First-principles data

| Formula | Symmetry | Theory | Calculated band-gap energy [eV] | measured |
|---|---|---|---|---|
| Pd₂ZrIn | P4/mmm, No. 123 | LDA+SOC | 0.00 | Pd2ZrIn (Heusler, Fm-3m): band gap 0 eV (a metal, no gap) |